DFT results

r2SCAN+rVV10 predicts that Ti4MnAu3 (space group #123) has a formation enthalpy of -0.40 eV per atom. SCAN+rVV10 predicts that La3Bi2S (space group P-3m1) (remark: doubtful: it includes the strain energy of another functional's geometry) has a formation enthalpy of -1.62 eV per atom. PET-OMat-S (machine-learned potential) predicts that LaLuNi2Sn (space group #65) has a formation enthalpy of -0.56 eV per atom. HSE06 gives Ba2Zn3In4Sn (space group #115) a formation enthalpy of -0.38 eV per atom. PBEsol gives In2AlGa3As4Sb2 (space group #1) (remark: doubtful: it relaxed to a cell whose proportions differ from the given one's by over 8%) a formation enthalpy of -0.21 eV per atom. BEEF-vdW predicts that Zr2NiZn3 (space group #194) (remark: doubtful: it includes the strain energy of another functional's geometry) has a formation enthalpy of -0.29 eV per atom. PBEsol predicts that Pb2SnSTe2 (space group #164) has a formation enthalpy of -0.39 eV per atom. HSE06 predicts that Zr3Ta3Si2Ge (space group #189) has a formation enthalpy of -0.67 eV per atom. r2SCAN predicts that Y2Pd6B (space group #166) has a formation enthalpy of -0.86 eV per atom. r2SCAN+D3(BJ) gives Zr2Sn2S7Se (space group #6) a formation enthalpy of -1.15 eV per atom. PET-MAD-S 1.6 (machine-learned potential) gives CaCu2GeSe4 (space group #121) a formation enthalpy of -0.74 eV per atom. LDA gives RuPt2Al4 (space group #166) (remark: doubtful: it includes the strain energy of another functional's geometry) a formation enthalpy of -0.96 eV per atom. PBEsol gives Hf5Zr7Fe2Ni2 (space group #5) a formation enthalpy of -0.15 eV per atom. r2SCAN gives CaLa4Ag5 (space group #123) a formation enthalpy of -0.27 eV per atom. BEEF-vdW predicts that HfSTe (space group #10) has a formation enthalpy of -1.20 eV per atom. PBEsol predicts that Sc2NiAl4Ge2 (space group #139) has a formation enthalpy of -0.62 eV per atom. r2SCAN+D3(BJ)-ATM gives AgCu9 (space group #123) (remark: doubtful: it includes the strain energy of another functional's geometry) a formation enthalpy of 0.05 eV per atom. r2SCAN predicts that Ag4Hg2Sn2SeS7 (space group #1) has a formation enthalpy of -0.31 eV per atom. LDA predicts that SiGeS2Se2 (space group #4) (remark: doubtful: it includes the strain energy of another functional's geometry) has a formation enthalpy of -0.40 eV per atom. r2SCAN predicts that ZrNbMo2Cr4C4 (space group I4mm) has a formation enthalpy of -0.16 eV per atom. HSE06 predicts that Co7Ni2Cu (space group #156) (remark: doubtful: it includes the strain energy of another functional's geometry) has a formation enthalpy of -0.02 eV per atom. r2SCAN predicts that Fe11Co (space group #187) (remark: doubtful: it includes the strain energy of another functional's geometry) has a formation enthalpy of 0.65 eV per atom. LDA predicts that chalcopyrite ZnSnSb2 (remark: doubtful: it includes the strain energy of another functional's geometry) has a formation enthalpy of 0.06 eV per atom. In experiments on Nb2C (hexagonal), the formation enthalpy is -186.2 kJ/mol (298 K). r2SCAN+SOC gives β-Nb2C (space group #162) (remark: doubtful: it includes the strain energy of another functional's geometry) a formation enthalpy of -0.61 eV per atom. PBEsol predicts that In2GaSb3 (space group #44) has a formation enthalpy of -0.08 eV per atom. HSE06 gives PtGe2 (space group #58) (remark: doubtful: it includes the strain energy of another functional's geometry) a formation enthalpy of -0.41 eV per atom. r2SCAN predicts that CsCuSe (space group Cmcm) has a formation enthalpy of -0.86 eV per atom. RPA@r2SCAN gives Ga5BN6 (space group #189) a formation enthalpy of -0.28 eV per atom. SG4 gives a sheet of InSnTe (space group R-3m) (1 layer) (remark: doubtful: it includes the strain energy of another functional's geometry) a formation enthalpy of -0.13 eV per atom. PBEsol predicts that BaPdP (space group #109) has a formation enthalpy of -0.95 eV per atom. HSE06+D3(BJ) predicts that a 2D sheet of Zr3Se4Te2 (space group #12) (1 layer) (remark: doubtful: it includes the strain energy of another functional's geometry) has a formation enthalpy of -1.19 eV per atom. r2SCAN+D3(BJ) gives ZrTiSe2S2 (space group #10) a formation enthalpy of -1.56 eV per atom.